Simulation summary

With r2SCAN, we obtain for Fe2VAl [F-43m, #216] a formation energy per atom of -0.13 eV per atom.
Calculations on Ag2CdSiTe2Se2 [C2, #5] with r2SCAN+rVV10 yield a formation energy per atom of -0.29 eV per atom.
Calculations on Tl4BaTe7 [C2, #5] with r2SCAN+rVV10 yield a formation energy per atom of -0.44 eV per atom.
With r2SCANh, we obtain for BaPbTi2O6 [Amm2, #38] a formation energy per atom of -2.99 eV per atom.
With r2SCAN+rVV10, we obtain for MgAlSbTe [Pmn21, #31] a formation energy per atom of -0.60 eV per atom.
Calculations on VCrB2 [Amm2] with r2SCAN yield a formation energy per atom of -0.67 eV per atom.
With r2SCAN+rVV10, we obtain for Hf2Nb2Te [P4/nmm, #129] a formation energy per atom of -0.28 eV per atom.
With r2SCAN, we obtain for CaAg2Si2 [P4/nmm, #129] a formation energy per atom of -0.15 eV per atom.
With r2SCAN+U, we obtain for PdV4O9 [P4/n, #85] a formation energy per atom of -1.99 eV per atom.
Calculations on Li5Cu2Ge2 [P-3m1, #164] with r2SCAN yield a formation energy per atom of -0.32 eV per atom.
With HSE06, we obtain for HgCd3InTe5I [R3c, #161] a formation energy per atom of -0.44 eV per atom.
Calculations on KTiSiO4F [Pna21] with r2SCAN yield a formation energy per atom of -3.12 eV per atom.
With r2SCAN, we obtain for TiAl3B8 [P6/mmm] a formation energy per atom of -0.29 eV per atom.
With r2SCAN, we obtain for Cu32OTe24 [Cm, #8] a formation energy per atom of -0.06 eV per atom.
Calculations on SrSe3 [P4/n] with r2SCAN+rVV10 yield a formation energy per atom of -1.14 eV per atom.
Calculations on TiTa2W3Ru3Sn [P4/nmm, #129] with r2SCAN yield a formation energy per atom of -0.24 eV per atom.
Calculations on Zn5O4S [Pnma] with r2SCAN yield a formation energy per atom of -1.25 eV per atom.
Calculations on RuO2 [Pbcn, #60] with r2SCAN+rVV10 yield a formation energy per atom of -1.19 eV per atom. Experiment gives RuO2 (P42/mnm) a formation enthalpy of -305 kJ/mol, or -1.054 eV/atom.
Calculations on NdRhSn [P-62m, #189] with r2SCAN yield a formation energy per atom of -0.91 eV per atom.
Calculations on HP3-SiS2 with HSE06+D3 yield a formation energy per atom of -0.74 eV per atom. As measured, SiS2 (Ibam) has a formation enthalpy of -250.6 kJ/mol (298 K).
Calculations on Ag3Sn2Si3P6 [I-43m, #217] with r2SCAN+rVV10 yield a formation energy per atom of -0.17 eV per atom.
Calculations on ScTi4C4O [I4/mmm] with r2SCAN yield a formation energy per atom of -1.47 eV per atom.
Calculations on Y2Co2C3 [P-4m2, #115] with r2SCAN yield a formation energy per atom of -0.15 eV per atom.
With r2SCAN, we obtain for AgBO2 [Cc, #9] a formation energy per atom of -1.62 eV per atom.